* Mo(110)/double-layer graphene coincidence interface containing Sn, ground-state site, one solute per 1.12 nm², 16:22 surface-cell ratio, relative rotation 6.2°, graphene under -0.1% and -2.6% strain: r2SCAN+rVV10 (remark: an idealized interface, with no sites tried inside the graphene) solute-to-nearest-Mo distance for the Sn solute 2.78 Å, solute-to-nearest-C distance for the Sn solute 3.14 Å, net Bader charge of the Sn solute -0.14 e, m_Hirshfeld of the Sn solute 0.00 Bohr magnetons, Voronoi volume of the Sn solute 18.0 Å³